OH-terminated m-HfO2(-111) (terminal OH: 2.3 nm⁻², bridging OH: 2.3 nm⁻²), surface Hf atom (bonded to 6 O, and to O of the adsorbate; 1.6 Å below the adsorbate-free surface's top heavy atom; one of 3 alike) beside intact adsorbed Mo(CO)6, coverage 0.76 per nm² by r²SCAN ΔSCF on r²SCAN+rVV10 geometries (remark: its lab check passed, but had no case like this; a bond of the surface opens; less sure for a transition metal in a compound) → core-level Hf 4f7/2 binding-energy shift (relative to the substrate's own line) 0.08 eV, initial-state part of the Hf 4f7/2 shift (relative to the substrate's own line) 0.06 eV, final-state (screening) part of the Hf 4f7/2 shift (relative to the substrate's own line) 0.02 eV